DFT results

crystal & space group & case & theory & remark & surface energy γ [J/m²] \\
\hline
BaHfAu2Ga2 & P-6m2 & (11-20) surface, 8.9 Å film & r2SCAN & - & 1.24 \\
V3Mo2Ru & P4/mmm, tetragonal & (110) facet, film thickness 4.3 Å & PET-OMat-S (machine-learned potential) & - & 2.59 \\
NbWPd2Si2 & P21/m & (010) surface, 5.5 Å film & SevenNet-0 (machine-learned potential) & - & 1.64 \\
Ta3Ga2N & P4132, cubic & (001) facet, film thickness 3.5 Å & HSE06 & doubtful: it includes the strain energy of another functional's geometry & 2.55 \\
VRuRhZn & F-43m, cubic & (110) facet, film thickness 8.4 Å & HSE06 & doubtful: it includes the strain energy of another functional's geometry & 2.67 \\
TaW5Mo6 & Immm, orthorhombic & (001) facet, film thickness 13.4 Å & r2SCAN & - & 3.28 \\
PbMn2O6 & P-31m, trigonal & (11-20) facet, film thickness 4.9 Å & PBEsol & not the ground state & 0.74 \\
SrMgLaIn & F-43m, cubic & (110) facet, film thickness 14.0 Å & HSE03 & doubtful: it includes the strain energy of another functional's geometry & 0.64 \\
GaAl4P2As3 & Imm2, orthorhombic & (100) facet, film thickness 4.0 Å & PET-OMat-S (machine-learned potential) & - & 0.59 \\
Cd2OS & Cmc21, orthorhombic & (110) facet, film thickness 7.0 Å & r²SCAN+SOC & doubtful: it includes the strain energy of another functional's geometry & 0.44 \\
D019 Fe3Ga & P63/mmc, hexagonal & (10-10) facet, film thickness 8.8 Å & HSE06 & doubtful: it includes the strain energy of another functional's geometry & 1.53 \\
Au6Cu3Ga2 & P-1 & (100) surface, 4.6 Å film & HSE06 & doubtful: it includes the strain energy of another functional's geometry & 0.96 \\
Sr3Co2O4Cl2 & I4/mmm & (101) surface, 11.4 Å film & MACE-MPA-0 (machine-learned potential) & - & 0.69 \\
Ca5AuZn4 & P4/mmm & (110) surface, 10.2 Å film & PBEsol & - & 0.74 \\
Cu2HfS3 & C2/m & (110) surface, 7.2 Å film & LDA & doubtful: it includes the strain energy of another functional's geometry & 0.83 \\
Au2Sn2Sb & Cmc21, orthorhombic & (010) facet, film thickness 6.3 Å & HSE06 & doubtful: it includes the strain energy of another functional's geometry & 0.49 \\
MgGa2Al2 & I4/mmm, tetragonal & (100) facet, film thickness 10.3 Å & PBEsol & - & 0.86 \\
PdZnF6 & R-3, rhombohedral & (11-20) facet, film thickness 12.5 Å & r²SCAN+D3(BJ) & - & 0.93 \\
NbW2Mo3 & Cmmm & (010) surface, 14.2 Å film & PBEsol & - & 4.20 \\
wurtzite-derived Mg2SbN3 & Cmc21, orthorhombic & (110) facet, film thickness 5.1 Å & PBEsol+D3(BJ) & doubtful: it includes the strain energy of another functional's geometry & 2.11 \\
Zr2Sn & I4/mcm & (101) surface, 6.6 Å film & HISS & doubtful: it includes the strain energy of another functional's geometry & 1.74 \\
Rb2Se5 & C2/m, monoclinic & (010) facet, film thickness 12.7 Å & PET-OMat-S+D3(BJ) (machine-learned potential) & - & 0.39 \\
LaAu2Ag2 & I4/mmm, tetragonal & (100) facet, film thickness 8.0 Å & WC & doubtful: it includes the strain energy of another functional's geometry & 1.30 \\
FePdAl2 & P4/mmm, tetragonal & (110) facet, film thickness 8.3 Å & BEEF-vdW & doubtful: it includes the strain energy of another functional's geometry & 1.93 \\